First-principles data

## an intermediate of the gas-phase oxidative addition RhCl3 + SiH4 → RhH(SiH3)Cl3, singlet, with both the old and the new bonds
r2SCAN-D4//ωB97X-D3(BJ) results
remark: not checked against measurements; a ground state's spin is unsure
enthalpy change from the free reactants at 298 K: -79.5 kJ mol⁻¹

## thermal ALD of ruthenium on the (0001) surface of ruthenium with a (MeCp)2Ru half-cycle followed by the H<sub>2</sub>O half-cycle, doses: 10 Pa for 2 s then 100 Pa for 10 s, with 5 s purges
a mean-field microkinetic model on r2SCAN+rVV10//rev-vdW-DF2 (worse than guessing on published processes) results
remark: this model missed its lab check; the model has no sink for the precursor's carbon, so any that stays limits growth; self-limited growth
net Ru GPC at 400 °C: 1.6 atoms/nm²

## c-silicon, Ga<sub>Si</sub>-S<sub>Si</sub>, charge +1
DFT-r2SCAN results
remark: such values missed their lab check; one k-point can split like atoms by about 0.3 eV; the frozen core may make Si's shifts 10 to 20% too large
initial-state ΔE<sub>B</sub>(Si 2p) w.r.t. perfect crystal (avg. of 3 atoms at r = 3.0 Å from defect center, lower-valued of 2 site types at this r): -0.06 eV
silicon 2p initial-state chemical shift in binding energy, referenced to the perfect lattice and averaged over the 3 atoms in the higher-valued of 2 distinct sets lying 3.0 Å from the centre of the defect: 1.30 eV
initial-state contribution to the Si 2p XPS binding-energy shift from the pristine crystal, averaged over 5 atoms 4.0 Å from the defect centre: 0.41 eV
initial-state contribution to the Si 2p XPS binding-energy shift from the pristine crystal, averaged over 3 atoms 4.8 Å from the defect centre: 0.15 eV
initial-state contribution to the Si 2p XPS binding-energy shift from the pristine crystal, averaged over 3 atoms 4.9 Å from the defect centre: 0.38 eV

## a-InGaZnO<sub>4</sub> at a low density of 5.53 g/cm³, In atom (bonded to 6 O at 2.16 to 2.32 Å), defect-free, quenched sample 2
HSE06 on r2SCAN geometries results
remark: such values missed their lab check, which had only other elements; a learned potential made the glass
quadrupole coupling constant C_Q of ¹¹⁵In: 126 MHz

## clean Si0.5Ge0.5(001)-2×1, band of the Ge-H stretch of GeH3 bonded to Si (one mode per cell) at the reacting site after the step GeH4(g) → GeH3* + H* (at the two atoms of one dimer (bare Si and bare Si)), 2.5 nm² cell
r2SCAN+rVV10 results
remark: the product may have lower forms
average interatomic distance in the bonds that stretch: 1.530 Å
Cartesian spring constant between the bonded atoms along the internuclear axis: 15.6 eV/Å²

## a-InGaZnO (In:Ga:Zn = 5:1:3), O atom (neighbours Zn at 1.91 Å (which has 4 O), In at 2.06 Å (3 O), In at 2.16 Å (6 O), Zn at 2.21 Å (5 O); 3.43 Å from the defect) at an O vacancy holding one H (charge 0; as H on metal; the missing O was bonded to 2 In, 1 Ga and 1 Zn; nearest metals Ga at 2.0 Å, In at 2.1 Å, In at 2.2 Å, Zn at 2.4 Å and In at 3.4 Å)
DFT-r2SCAN results
remark: not checked against measurements; a learned potential made the glass; this form is never the stable one in HSE06
¹⁷O a<sub>iso</sub>: -25.0 MHz
smallest-magnitude ¹⁷O A-tensor principal component: -15.1 MHz
¹⁷O HFC tensor principal value of intermediate magnitude: -15.3 MHz
¹⁷O hyperfine coupling A<sub>zz</sub> (largest-magnitude principal value): -44.7 MHz

## monoclinic (P21/c) ZrO2 with V on 12.5% of the cation sites and N on 6.25% of the anion sites, stress-free, one quasi-random Zr28V4O60N4 cell
DFT-r2SCAN results
remark: not checked against measurements
shortest pseudocubic lattice parameter: 5.132 Å
intermediate axis length of the pseudocubic unit cell: 5.153 Å
longest pseudocubic axis: 5.375 Å

## aqueous cleavage of the Si-N bond of Si(NH2)2(OH)-NHSiH3 (a cluster model of silicon nitride) by H2O2 (keeping its O-O bond), 3 further explicit waters, etchant at 1 mol/L, an alternative to the lowest path found, associative path
PBE0-D3(BJ)/SMD//B3LYP-D4 results
remark: this method missed its lab check; ωB97M-V's Si-N barriers are far below those from measured etch rates
activation free energy at 25 °C (largest rise from the reactants or any earlier minimum): 58.0 kJ mol⁻¹

## h-boron nitride, Nb<sub>B</sub> center, with the pure elements as reservoirs
rev-vdW-DF2 with HSE06 band edges results
remark: not converged with the cell's size; not checked against measurements
formation energy (E<sub>F</sub> = E<sub>g</sub>/2): 5.89 eV
ground-state defect charge for E<sub>F</sub> − E<sub>V</sub> = E<sub>g</sub>/2: 1 e

## aluminum [Fm-3m], H<sub>i</sub> center, another low site, H next to 6 Al, 1.99 Å from the nearest ideal Al site
RPBE on rescaled r2SCAN geometries results
remark: not checked against measurements
ΔE without ZPE vs. the lowest-energy r2SCAN site (H next to 4 Al): 0.16 eV

## Ir(111)-(2×2) with 0.25 ML of O in fcc sites, C atom (bonded to 3 H and N; C-N 1.40 Å; one of 2 alike) of intact adsorbed SiMe2(NMe2)2, coverage 0.98 per nm²
PBEsol ΔSCF on r2SCAN+rVV10 geometries results
remark: its lab check passed, but had no case like this
C 1s core-level binding energy relative to E<sub>F</sub> (calibrated against one experimental peak): 284.75 eV

## AlH<sub>2</sub>(N(CH<sub>3</sub>)<sub>2</sub>)/Al<sub>3</sub>Sc(111) (Al/Sc termination)
rev-vdW-DF2 results
ZPE change on adsorption: 0.05 eV
q<sub>Bader</sub>(ads): -0.55 e
change in work function due to adsorption of one adsorbate per 1.16 nm²: -0.26 eV
wavenumber of the stiffest harmonic adsorbate mode: 2992 1/cm